DFT results

Compound & Symmetry & Method & Remark & ΔH$_{mix}$ relative to Sc$_2$As (P4/nmm) and Hf$_2$As (P4/nmm) [meV atom⁻¹] \\
\hline
HfScAs & Pmm2 & MS-B86bl & doubtful & 55.90 \\